gaseous Ni(OH), name: hydroxonickel
functional: binary-encounter-Bethe (BEB) theory on Hartree-Fock orbitals with an ωB97M-V threshold
remark: not checked against measurements; Hartree-Fock's electronic state may differ from DFT's
peak total electron-impact ionization cross section: 5.02 Å²
electron energy at the peak of the ionization cross section: 88 eV

gaseous GaCl2(StBu), name: (tert-butanethiolato)dichlorogallium
functional: binary-encounter-Bethe (BEB) theory on Hartree-Fock orbitals with an ωB97M-V threshold
remark: not checked against measurements
peak total electron-impact ionization cross section: 22.0 Å²
electron energy at the peak of the ionization cross section: 73 eV

gaseous B2H6, name: diborane
functional: binary-encounter-Bethe (BEB) theory on Hartree-Fock orbitals with an ωB97M-V threshold
remark: not checked against measurements
peak total electron-impact ionization cross section: 5.91 Å²
electron energy at the peak of the ionization cross section: 69 eV

gaseous GeH3(SiMe3), name: (trimethylsilyl)germane
functional: binary-encounter-Bethe (BEB) theory on Hartree-Fock orbitals with an ωB97M-V threshold
remark: not checked against measurements
peak total electron-impact ionization cross section: 16.6 Å²
electron energy at the peak of the ionization cross section: 66 eV